Computed values

crystal & symmetry & system & method & remark & work function Φ [eV] \\
\hline
ZrMnPt$_{2}$ & - & (100)-oriented film, t ≈ 8 Å, outermost Mn atoms replaced with Co & GGA-PBEsol & - & 4.29 \\
GeSbTe$_{3}$ & - & sulfur substitutional on tellurium (STe) (next to 1 Ge and 2 Sb) in a sheet, 8.33% S-doped & HSE & doubtful & 5.24 \\
yttrium monocarbide (YC) & C2/m & (010) facet, 3.5 Å thick film & HSE & - & 2.62 \\
V2Ti2O7 & P-1 & (010) surface, 5.0 Å film & GGA-PBEsol & - & 4.89 \\
Mg2Si & Pnma & (010) surface, 6.3 Å film & vdW-DF2 & - & 4.49 \\
In2SSeTe & - & 2D slab & TM & doubtful & 5.10 \\
Co$_{2}$Ag$_{2}$Cu & R3m & (11$\bar{2}$0) facet, 6.6 Å thick film & r²SCAN & - & 4.24 \\
ZrIrNiAl & F-43m & (110) surface, 4.4 Å film & LDA & - & 3.62 \\
TaRh & - & (001) film, about 11 Å thick ({0001} on the underlying hexagonal axes) & r²SCAN & doubtful: this method may have relaxed the cell to another structure than the given one & 4.47 \\
Fe$_{2}$Ir$_{3}$Zn & P4/mmm & (110) facet, 7.6 Å thick film & HSE & doubtful & 4.83 \\
Ta$_{5}$Rh$_{4}$Pd & P4/mmm & (101) facet, 11.2 Å thick film & GGA-PBEsol & - & 4.23 \\
Co$_{3}$Si & - & (100)-oriented film, t ≈ 8 Å, outermost Co atoms replaced with Fe & GGA-PBEsol & doubtful: the cells may differ in a second way, such as a distortion that only some of them made, so their differences needn't come from the stated change & 4.88 \\